Calculated properties

- AbbA AbbA stacking of a parallel GaSe bilayer, P = 1 GPa along the layer normal, ABC notation starting at the bottom, uppercase for anion sites: optB86b-vdW (remark: not checked against measurements; sensitive to the choice of valence shells) E − E(AbbA BccB), or H − H(AbbA BccB) 119.42 meV per unit cell, spacing of the atomic planes bounding the van der Waals gap 3.663 Å